Computed values

compound & system & method & remark & result \\
\hline
gaseous SbCl2(OtBu) & name: (tert-butoxo)dichloroantimony & G0W0@ωB97X-D3(BJ)//ωB97X-D3(BJ) & not checked against measurements & ionization energy of occupied level 8, counted from the highest, degenerate levels grouped 13.3 eV; ionization energy of occupied level 9, counted from the highest, degenerate levels grouped 13.6 eV; ionization energy of occupied level 10, counted from the highest, degenerate levels grouped 13.7 eV; ionization energy of occupied level 11, counted from the highest, degenerate levels grouped 14.3 eV; ionization energy of occupied level 12, counted from the highest, degenerate levels grouped 15.6 eV; ionization energy of occupied level 13, counted from the highest, degenerate levels grouped 16.0 eV \\
gaseous SiMe(OH) & name: hydroxo(methyl)silicon & G0W0@ωB97X-D3(BJ)//ωB97X-D3(BJ) & not checked against measurements & ionization energy of occupied level 8, counted from the highest, degenerate levels grouped 22.6 eV; ionization energy of occupied level 9, counted from the highest, degenerate levels grouped 31.5 eV \\